CaZrCo4Si4 in C2/m, (010) surface, 3.8 Å film by GGA-PBEsol → electron work function 4.32 eV
AlNbO$_{8}$ScTa in Cm by MACE-MPA-0+D3(BJ) (machine-learned potential) → S-wave velocity of the polycrystalline material 3.508 km/s, Debye temperature Θ$_{D}$ from the average sound velocity 498.1 K
ordered In$_{0.25}$Ga$_{0.25}$Al$_{0.5}$N in I-4, neutral vacancy on the Ga sublattice, 40-atom cell by r2SCAN+D3(BJ) → total spin moment per cell 3 μ_B, maximum spin magnetic moment on a single atom 0.474 μ_B
AsMg$_{3}$Sb in C2/m by PET-MAD-S 1.6 (machine-learned potential) → bulk modulus K 48 GPa
ordered GaTe$_{0.5}$Se$_{0.5}$, 2D form by GGA-PBE → avg. NN distance r$_{NN}$ 2.529 angstrom, distance between the outermost atomic planes 5.399 angstrom, lattice parameter along the a axis 3.987 angstrom, b lattice parameter 23.14 angstrom, average distance from Te to its 3 nearest neighbors 2.689 angstrom, average distance from Se to its 3 nearest neighbors 2.526 angstrom
3R-NbSe2 in R3m, sheet, 1 layer by r2SCAN meta-GGA → electronic DOS in a window of about ±0.2 eV centered on the Fermi energy 0.866 states/eV per atom
rock-salt NbC in Fm-3m, neutral Nb vacancy, 32-atom cell, Nb-rich by r2SCAN meta-GGA → formation enthalpy 4.72 eV
Pd$_{2}$TiZn in P4/mmm, (110) surface, 9.1 Å film by GGA-PBE (remark: doubtful) → electronic DOS in a window of about ±0.2 eV centered on the Fermi energy 0.843 states/eV per atom